We ran r²SCAN+D3(BJ) on HfSnS2Te2 [P3m1] (+1% uniaxial strain along [11-20]) and found that its D(E) averaged from about 0.2 eV below to about 0.2 eV above EF is 0.183 states/eV per atom, its strain energy is 0.675 meV/atom and its σ (uniaxial, tension positive) is 0.752 GPa.
When AlSnS2 [R-3m, #166] is calculated with LDA, the D(E) averaged from about 0.2 eV below to about 0.2 eV above EF is 0.181 states/eV per atom and the mean Fermi speed is 8.393 10⁵ m/s.
When gold (Au) [R-3m, #166] is calculated with rSCAN (remark: doubtful), the energy relative to fcc is 0.22 meV/atom.
We ran HSE on Li3Au4Zn [P4/mmm] and found that its D(E) averaged from about 0.2 eV below to about 0.2 eV above EF is 0.226 states/eV per atom.